Relaxed structures from a DFT study of the Se vacancy at the Se core of the 30° Shockley partial in ZnSe (F-43m)

They can include metastable forms and reference structures, such as a clean host or a free molecule. Learned potentials proposed many of the starting structures, and made any amorphous part.

The defect in the dipole's cell (Se287Zn288, charge +3, net moment 1 μB), relaxed in r2SCAN:
575
Lattice="21.4935 -19.6491 0.9503 20.2659 19.6491 -1.1305 0 0 16.0278" pbc="T T T"
Zn 27.243 10.235 -0.556
Se 11.01 9.389 -0.503
Se 27.23 12.678 -0.532
Se 15.711 6.125 -0.351
Zn 24.968 6.959 -0.421
Se 17.987 9.384 -0.372
Se 24.943 9.404 -0.45
Zn 13.335 10.196 -0.418
Zn 20.3 10.181 -0.382
Se 20.278 12.64 -0.368
Se 13.346 12.667 -0.425
Zn 22.582 13.414 -0.415
Zn 15.672 13.466 -0.363
Se 22.579 15.901 -0.35
Zn 15.793 3.671 -0.262
Zn 22.741 3.678 -0.259
Se 22.677 6.125 -0.348
Zn 18.027 6.927 -0.331
Zn 18.038 16.762 -0.28
Se 20.453 2.85 -0.227
Se 25.244 -0.433 -0.063
Zn 13.687 0.415 -0.078
Zn 20.612 0.402 -0.078
Zn 27.487 0.458 -0.09
Se 11.399 -0.425 -0.019
Se 23.114 -3.695 0.097
Zn 25.423 -2.891 0.131
Se 30.196 -3.63 0.24
Zn 11.547 -2.869 0.157
Se 27.862 -6.963 0.273
Zn 30.179 -6.13 0.343
Zn 9.288 -6.191 0.406
Se 9.275 -3.757 0.374
Zn 32.543 -2.909 0.575
Se 37.211 -3.716 0.656
Zn 4.676 -3.506 0.663
Se 32.768 -0.414 0.849
Se 39.682 -0.426 0.808
Zn 37.395 0.427 0.851
Zn 2.035 0.599 0.993
Se 37.594 2.872 1.054
Zn 33.087 3.799 1.192
Se 33.073 6.216 1.247
Zn 30.738 0.669 1.401
Se 30.762 3.035 1.444
Zn 5.264 3.508 1.413
Zn 28.42 7.021 1.438
Se 28.415 9.45 1.434
Zn 7.533 6.89 1.481
Zn 26.074 13.471 1.503
Se 9.946 2.806 1.604
Se 12.209 6.113 1.587
Se 26.142 6.154 1.579
Zn 14.531 6.926 1.642
Se 14.504 9.389 1.592
Se 21.469 9.388 1.62
Zn 16.824 10.191 1.631
Zn 23.775 10.203 1.561
Se 16.824 12.654 1.64
Se 23.762 12.657 1.579
Se 7.747 -0.502 1.747
Zn 12.267 3.648 1.679
Zn 26.17 3.717 1.661
Se 19.201 6.121 1.678
Zn 21.505 6.936 1.655
Zn 19.139 13.459 1.65
Se 19.171 15.923 1.712
Zn 21.478 16.726 1.709
Se 23.908 2.85 1.752
Se 16.973 2.859 1.758
Zn 19.278 3.67 1.765
Se 14.845 -0.409 1.933
Se 21.78 -0.427 1.941
Se 28.708 -0.412 1.938
Zn 10.023 0.334 1.889
Zn 17.141 0.412 1.916
Zn 24.063 0.405 1.923
Zn 19.648 -15.939 2.148
Se 19.62 -3.681 2.082
Zn 14.978 -2.856 2.091
Zn 21.928 -2.879 2.086
Se 24.324 -16.81 2.154
Se 19.71 -13.494 2.212
Zn 22.027 -12.669 2.223
Se 22.048 -10.22 2.223
Zn 17.417 -9.382 2.232
Se 24.358 -6.967 2.207
Se 17.378 -6.938 2.193
Zn 19.69 -6.132 2.171
Se 12.681 -3.679 2.178
Se 26.636 -3.688 2.156
Zn 28.954 -2.898 2.2
Se 26.708 -13.647 2.317
Zn 15.125 -12.628 2.275
Se 15.102 -10.192 2.29
Zn 24.376 -9.429 2.265
Zn 26.674 -6.161 2.26
Zn 12.744 -6.122 2.265
Zn 8.093 -2.808 2.327
Se 29.022 -10.283 2.363
Zn 10.465 -9.4 2.417
Zn 31.337 -9.437 2.435
Se 10.444 -6.965 2.405
Se 31.345 -6.954 2.367
Zn 33.678 -6.173 2.524
Se 33.723 -3.694 2.581
Se 5.798 -3.709 2.714
Zn 36.069 -2.895 2.666
Se 36.233 -0.428 2.843
Zn 40.799 0.421 2.843
Zn 33.985 0.467 2.873
Se 1.341 -0.453 2.999
Zn 36.481 3.728 3.069
Se 34.161 2.893 3.172
Zn 31.916 7.032 3.264
Se 6.451 2.767 3.447
Se 29.6 6.236 3.429
Zn 27.241 10.239 3.448
Zn 29.561 3.826 3.462
Se 8.72 6.11 3.508
Se 11.018 9.407 3.504
Se 27.233 12.679 3.475
Zn 8.764 3.651 3.568
Zn 11.042 6.938 3.575
Zn 24.967 6.963 3.586
Se 17.992 9.387 3.636
Se 24.942 9.407 3.558
Zn 13.343 10.205 3.588
Zn 20.304 10.195 3.627
Se 13.35 12.674 3.582
Se 20.297 12.653 3.643
Zn 15.676 13.47 3.646
Zn 22.606 13.458 3.599
Se 13.47 2.861 3.707
Se 27.343 2.886 3.669
Zn 15.786 3.669 3.745
Zn 22.738 3.678 3.748
Se 15.712 6.125 3.657
Se 22.676 6.125 3.66
Zn 18.027 6.93 3.676
Se 22.613 15.917 3.679
Zn 18.046 16.76 3.736
Zn 6.838 0.294 3.803
Se 20.45 2.849 3.78
Se 11.319 -0.411 3.906
Se 18.302 -0.414 3.934
Se 25.247 -0.433 3.942
Zn 13.622 0.41 3.888
Zn 20.599 0.401 3.927
Zn 27.49 0.461 3.916
Se 20.796 -16.782 4.14
Se 16.136 -3.673 4.103
Se 23.118 -3.695 4.103
Zn 18.442 -2.863 4.072
Zn 25.426 -2.891 4.137
Zn 23.127 -15.941 4.165
Se 23.195 -13.498 4.215
Zn 18.569 -12.659 4.221
Se 18.571 -10.212 4.231
Zn 20.888 -9.401 4.224
Se 20.862 -6.95 4.179
Zn 23.179 -6.153 4.198
Zn 16.212 -6.12 4.194
Se 30.197 -3.629 4.247
Zn 11.495 -2.846 4.161
Se 16.252 -13.48 4.266
Zn 25.542 -12.727 4.285
Se 25.546 -10.261 4.27
Zn 13.942 -9.374 4.298
Se 27.864 -6.96 4.279
Se 13.902 -6.933 4.267
Se 9.209 -3.7 4.321
Se 11.629 -10.187 4.411
Zn 27.867 -9.437 4.351
Zn 9.27 -6.138 4.396
Zn 30.18 -6.128 4.35
Zn 32.544 -2.909 4.583
Se 37.215 -3.713 4.664
Zn 4.617 -2.842 4.751
Se 39.675 -0.427 4.832
Se 4.726 -0.416 4.897
Se 32.769 -0.414 4.857
Zn 37.394 0.428 4.863
Zn 2.508 0.501 4.989
Se 37.595 2.873 5.06
Zn 33.088 3.798 5.194
Se 33.075 6.214 5.245
Zn 5.196 3.686 5.338
Zn 30.738 0.669 5.406
Se 30.762 3.035 5.448
Zn 28.422 7.026 5.445
Se 28.415 9.455 5.438
Zn 7.54 6.923 5.493
Zn 26.064 13.482 5.488
Se 9.981 2.856 5.612
Se 12.221 6.139 5.598
Se 26.143 6.156 5.585
Se 14.512 9.401 5.6
Se 21.469 9.389 5.627
Zn 16.832 10.202 5.637
Zn 23.773 10.208 5.57
Se 16.834 12.664 5.647
Se 23.762 12.658 5.589
Zn 12.297 3.684 5.693
Zn 26.17 3.719 5.667
Se 19.199 6.12 5.685
Zn 14.543 6.94 5.651
Zn 21.503 6.937 5.662
Zn 19.151 13.476 5.654
Se 19.188 15.937 5.726
Zn 21.496 16.781 5.697
Se 16.967 2.857 5.765
Se 23.909 2.85 5.758
Zn 19.274 3.667 5.772
Se 14.8 -0.404 5.917
Se 21.782 -0.428 5.94
Se 28.708 -0.41 5.944
Zn 10.247 0.429 5.938
Zn 17.108 0.407 5.912
Zn 24.065 0.406 5.926
Se 7.99 -0.443 5.95
Se 19.62 -3.683 6.082
Zn 21.929 -2.879 6.09
Zn 14.957 -2.849 6.09
Se 24.301 -16.733 6.161
Zn 19.651 -15.937 6.153
Se 19.715 -13.491 6.216
Zn 22.038 -12.674 6.224
Se 22.052 -10.222 6.228
Zn 17.42 -9.385 6.235
Se 24.36 -6.966 6.211
Se 17.381 -6.94 6.194
Zn 19.692 -6.132 6.175
Se 12.654 -3.669 6.168
Se 26.637 -3.686 6.163
Zn 28.955 -2.897 6.207
Se 26.694 -13.513 6.314
Zn 15.127 -12.63 6.279
Se 15.105 -10.194 6.29
Zn 24.378 -9.429 6.264
Zn 26.675 -6.159 6.266
Zn 12.732 -6.115 6.266
Zn 8.062 -2.857 6.326
Se 29.03 -10.254 6.374
Zn 10.457 -9.373 6.418
Zn 31.346 -9.424 6.444
Se 10.424 -6.932 6.4
Se 31.35 -6.943 6.375
Zn 33.683 -6.168 6.532
Se 33.726 -3.69 6.589
Se 5.792 -3.725 6.676
Zn 36.072 -2.893 6.673
Zn 40.844 0.435 6.841
Se 36.231 -0.426 6.854
Zn 33.984 0.47 6.882
Se 1.369 -0.407 6.96
Zn 5.942 0.409 6.97
Zn 36.482 3.729 7.074
Se 34.16 2.896 7.178
Zn 31.918 7.023 7.261
Se 6.333 2.828 7.351
Se 29.601 6.231 7.432
Zn 29.562 3.822 7.467
Se 8.699 6.074 7.514
Se 11.013 9.396 7.512
Zn 27.243 10.243 7.453
Se 27.229 12.683 7.471
Zn 8.714 3.592 7.554
Zn 11.021 6.921 7.584
Zn 24.968 6.963 7.592
Se 17.995 9.391 7.643
Se 24.944 9.407 7.564
Zn 13.338 10.201 7.595
Zn 20.307 10.202 7.632
Se 13.351 12.672 7.589
Se 20.304 12.66 7.648
Zn 22.611 13.482 7.6
Se 13.478 2.86 7.719
Se 27.343 2.885 7.674
Se 15.715 6.127 7.666
Se 22.677 6.126 7.665
Zn 18.03 6.934 7.683
Zn 15.678 13.471 7.651
Se 22.642 15.94 7.672
Zn 18.049 16.767 7.736
Se 20.452 2.849 7.784
Zn 15.794 3.672 7.757
Zn 22.74 3.678 7.753
Se 18.309 -0.416 7.917
Se 25.245 -0.433 7.949
Zn 13.653 0.411 7.924
Zn 20.605 0.4 7.924
Zn 27.488 0.46 7.922
Se 11.349 -0.416 7.984
Se 20.79 -16.768 8.149
Se 16.137 -3.677 8.091
Se 23.116 -3.695 8.109
Zn 18.442 -2.864 8.071
Zn 25.425 -2.89 8.144
Zn 23.119 -15.931 8.162
Se 23.19 -13.484 8.233
Zn 18.572 -12.658 8.227
Se 18.572 -10.211 8.238
Zn 20.89 -9.401 8.229
Se 20.861 -6.949 8.185
Zn 23.179 -6.153 8.204
Zn 16.213 -6.123 8.192
Zn 11.502 -2.864 8.175
Se 16.253 -13.478 8.272
Zn 25.524 -12.688 8.305
Se 25.542 -10.229 8.286
Zn 13.946 -9.38 8.298
Se 13.905 -6.939 8.257
Se 27.865 -6.949 8.289
Se 30.198 -3.624 8.255
Se 11.633 -10.198 8.395
Zn 27.868 -9.424 8.362
Zn 9.26 -6.118 8.409
Zn 30.182 -6.122 8.358
Se 9.196 -3.667 8.357
Zn 32.546 -2.906 8.59
Se 37.217 -3.712 8.672
Zn 4.691 -2.895 8.717
Se 39.685 -0.421 8.825
Se 4.806 -0.439 8.935
Se 32.769 -0.411 8.866
Zn 37.403 0.43 8.869
Zn 2.529 0.438 8.97
Se 37.592 2.876 9.068
Zn 33.089 3.8 9.202
Zn 5.138 3.678 9.312
Se 33.074 6.217 9.251
Zn 30.738 0.671 9.415
Zn 28.421 7.011 9.448
Se 28.417 9.438 9.437
Se 30.762 3.036 9.456
Zn 7.532 6.914 9.493
Zn 26.063 13.452 9.492
Se 9.944 2.809 9.607
Se 12.208 6.117 9.603
Se 26.141 6.149 9.591
Se 14.507 9.393 9.606
Se 21.468 9.388 9.633
Zn 16.828 10.199 9.642
Zn 23.772 10.202 9.573
Se 23.757 12.652 9.591
Zn 12.274 3.658 9.695
Zn 26.169 3.713 9.673
Se 19.203 6.123 9.692
Zn 14.532 6.931 9.656
Zn 21.506 6.937 9.667
Se 16.834 12.662 9.653
Zn 19.151 13.475 9.654
Se 19.193 15.937 9.726
Zn 21.503 16.776 9.681
Se 23.907 2.847 9.764
Se 16.982 2.86 9.772
Zn 19.284 3.673 9.778
Se 14.873 -0.413 9.91
Se 21.776 -0.429 9.946
Zn 17.163 0.412 9.911
Zn 24.06 0.403 9.933
Se 28.707 -0.409 9.952
Zn 10.237 0.397 10.007
Se 19.616 -3.682 10.087
Zn 14.98 -2.861 10.09
Zn 21.926 -2.881 10.096
Se 24.277 -16.771 10.162
Zn 19.646 -15.932 10.157
Se 19.712 -13.486 10.228
Zn 22.032 -12.663 10.234
Se 22.049 -10.213 10.24
Zn 17.419 -9.384 10.243
Se 24.357 -6.956 10.224
Se 17.376 -6.938 10.201
Zn 19.69 -6.133 10.182
Se 12.684 -3.695 10.161
Se 26.636 -3.682 10.172
Zn 28.955 -2.894 10.214
Se 26.683 -13.518 10.317
Zn 15.128 -12.629 10.286
Se 15.102 -10.192 10.298
Zn 24.373 -9.416 10.281
Zn 26.675 -6.154 10.276
Zn 12.746 -6.139 10.265
Se 29.028 -10.262 10.38
Zn 10.467 -9.415 10.407
Zn 31.343 -9.427 10.45
Se 10.446 -6.982 10.371
Se 31.35 -6.946 10.382
Zn 33.682 -6.169 10.537
Zn 8.113 -2.991 10.455
Se 33.725 -3.69 10.596
Se 5.8 -3.755 10.697
Zn 36.072 -2.892 10.677
Se 8.114 -0.587 10.73
Zn 40.847 0.433 10.829
Se 36.235 -0.425 10.859
Zn 33.987 0.471 10.89
Se 1.376 -0.411 10.969
Zn 5.922 0.419 10.957
Zn 36.483 3.729 11.084
Se 34.161 2.897 11.187
Se 6.324 2.829 11.329
Zn 31.917 7.022 11.271
Se 29.599 6.232 11.442
Zn 29.561 3.822 11.476
Se 8.697 6.064 11.515
Se 11.011 9.391 11.517
Zn 27.243 10.202 11.457
Se 27.245 12.637 11.461
Zn 8.722 3.585 11.56
Zn 11.02 6.916 11.589
Zn 24.966 6.952 11.599
Se 17.994 9.393 11.649
Se 24.938 9.395 11.569
Zn 13.336 10.197 11.601
Zn 20.306 10.2 11.638
Se 13.348 12.669 11.595
Zn 22.612 13.465 11.603
Se 13.492 2.861 11.717
Se 27.342 2.884 11.682
Se 15.716 6.133 11.67
Se 22.674 6.121 11.672
Zn 18.032 6.936 11.689
Se 20.301 12.659 11.653
Zn 15.674 13.468 11.654
Se 22.637 15.93 11.669
Zn 18.046 16.761 11.733
Se 20.453 2.848 11.793
Zn 15.804 3.681 11.758
Zn 22.741 3.674 11.761
Se 18.312 -0.413 11.941
Zn 13.783 0.422 11.919
Zn 20.608 0.399 11.937
Zn 27.486 0.459 11.929
Se 11.527 -0.446 11.953
Se 25.243 -0.433 11.956
Se 16.141 -3.675 12.105
Se 23.114 -3.695 12.118
Zn 18.446 -2.862 12.08
Se 20.785 -16.771 12.156
Zn 23.11 -15.933 12.152
Se 23.188 -13.488 12.238
Zn 18.571 -12.658 12.238
Se 18.569 -10.211 12.247
Zn 20.887 -9.4 12.242
Se 20.859 -6.949 12.194
Zn 23.177 -6.153 12.218
Zn 16.212 -6.123 12.202
Zn 11.559 -2.893 12.181
Zn 25.423 -2.89 12.152
Se 16.252 -13.478 12.282
Zn 25.522 -12.694 12.311
Se 25.541 -10.235 12.296
Zn 13.942 -9.382 12.308
Se 27.864 -6.953 12.295
Se 13.902 -6.941 12.272
Se 30.197 -3.626 12.261
Se 11.628 -10.198 12.41
Zn 27.867 -9.43 12.367
Zn 9.316 -6.277 12.418
Zn 30.181 -6.125 12.365
Se 9.315 -3.861 12.376
Zn 32.545 -2.907 12.597
Se 37.216 -3.714 12.677
Zn 4.671 -2.898 12.698
Se 39.69 -0.424 12.822
Se 32.768 -0.412 12.871
Zn 37.404 0.428 12.875
Se 4.745 -0.435 12.959
Zn 2.499 0.484 12.968
Se 37.597 2.873 13.078
Zn 33.086 3.799 13.21
Zn 5.142 3.679 13.309
Se 33.071 6.216 13.261
Zn 30.737 0.669 13.421
Se 30.761 3.034 13.464
Zn 7.541 6.909 13.497
Zn 28.42 7.013 13.461
Se 28.414 9.44 13.457
Zn 26.093 13.406 13.472
Se 9.973 2.809 13.605
Se 12.212 6.124 13.608
Se 26.141 6.149 13.6
Se 14.505 9.394 13.613
Se 21.468 9.386 13.639
Zn 16.826 10.196 13.649
Zn 23.774 10.195 13.58
Se 23.765 12.651 13.597
Zn 12.294 3.669 13.694
Zn 26.17 3.713 13.682
Se 19.202 6.123 13.698
Zn 14.536 6.934 13.663
Zn 21.506 6.934 13.674
Se 16.826 12.659 13.659
Zn 19.141 13.465 13.657
Se 19.176 15.93 13.733
Zn 21.483 16.732 13.666
Se 8.249 -0.671 13.807
Se 23.908 2.848 13.773
Se 16.979 2.861 13.779
Zn 19.282 3.672 13.786
Zn 10.411 0.404 13.932
Zn 17.162 0.414 13.942
Zn 24.063 0.404 13.943
Se 14.87 -0.407 13.966
Se 21.779 -0.427 13.958
Se 28.706 -0.411 13.959
Se 19.617 -3.68 14.098
Zn 14.996 -2.855 14.111
Zn 21.926 -2.879 14.105
Se 24.275 -16.751 14.167
Zn 19.652 -15.938 14.168
Se 19.714 -13.493 14.239
Zn 22.036 -12.675 14.245
Se 24.357 -6.97 14.234
Se 17.375 -6.937 14.21
Zn 19.688 -6.131 14.19
Se 12.704 -3.694 14.195
Se 26.634 -3.687 14.178
Zn 28.953 -2.898 14.221
Se 26.69 -13.528 14.326
Zn 15.124 -12.628 14.294
Se 15.099 -10.192 14.307
Se 22.049 -10.224 14.25
Zn 17.415 -9.383 14.25
Zn 24.377 -9.434 14.299
Zn 26.672 -6.16 14.283
Zn 12.752 -6.138 14.286
Se 29.028 -10.268 14.385
Zn 10.471 -9.43 14.44
Se 10.458 -7.001 14.434
Se 31.348 -6.95 14.388
Zn 8.194 -3.03 14.384
Zn 31.343 -9.432 14.456
Zn 33.681 -6.172 14.544
Zn 6.378 0.581 14.466
Se 5.846 -3.773 14.639
Se 33.724 -3.693 14.602
Zn 36.07 -2.895 14.683
Zn 40.822 0.419 14.835
Se 36.233 -0.428 14.862
Zn 33.985 0.47 14.895
Se 1.382 -0.439 14.965
Zn 36.48 3.729 15.09
Se 34.159 2.896 15.194
Se 6.367 2.796 15.328
Zn 31.919 7.017 15.286
Zn 29.56 3.82 15.484
Se 8.701 6.062 15.519
Se 29.6 6.23 15.452
Zn 8.781 3.589 15.582
Zn 11.024 6.916 15.598
Se 13.477 2.859 15.727
Se 27.342 2.884 15.691
Se 18.318 -0.414 15.96
Se 16.147 -3.676 16.125
Zn 18.45 -2.863 16.094
Se 20.801 -16.784 16.171
Zn 23.129 -15.935 16.173
Zn 18.566 -12.657 16.243
Zn 20.884 -9.4 16.246
Se 20.857 -6.948 16.2
Zn 23.176 -6.153 16.222
Zn 16.216 -6.122 16.215
Se 16.249 -13.478 16.288
Se 23.194 -13.5 16.256
Zn 25.543 -12.743 16.347
Se 25.547 -10.273 16.311
Se 18.567 -10.211 16.253
Zn 13.944 -9.381 16.321
Se 13.908 -6.94 16.29
Se 11.635 -10.205 16.436
Zn 27.864 -9.44 16.375
